Relaxed structures from a DFT study of an SnS-type monolayer of SnS; at -2% strain along the zigzag axis with the other axis held

They can include metastable forms, forms that only their symmetry keeps from distorting, and reference structures, such as a clean host or a free molecule. Many lattices were held, and may come from another functional.

A free-standing sheet (2 S and 2 Sn atoms), relaxed in r2SCAN+rVV10:
4
Lattice="4.3359 0 0 0 3.8854 0 0 0 17" pbc="T T F"
S 1.039 0 6.9
Sn 2.569 1.943 7.618
Sn 4.329 0 9.382
S 1.523 1.943 10.1

A free-standing sheet (2 S and 2 Sn atoms), relaxed in r2SCAN:
4
Lattice="4.4848 0 0 0 3.8675 0 0 0 17" pbc="T T F"
S 1.094 0 6.913
Sn 2.632 1.934 7.645
Sn 0.018 0 9.355
S 1.556 1.934 10.087

A free-standing sheet (2 S and 2 Sn atoms), relaxed in PBEsol:
4
Lattice="4.0879 0 0 0 3.9638 0 0 0 17" pbc="T T F"
S 0.921 0 6.898
Sn 2.46 1.982 7.553
Sn 4.044 0 9.447
S 1.495 1.982 10.102

A free-standing sheet (2 S and 2 Sn atoms), relaxed in LDA:
4
Lattice="4.0279 0 0 0 3.9212 0 0 0 17" pbc="T T F"
S 0.893 0 6.91
Sn 2.441 1.961 7.538
Sn 3.967 0 9.462
S 1.487 1.961 10.09
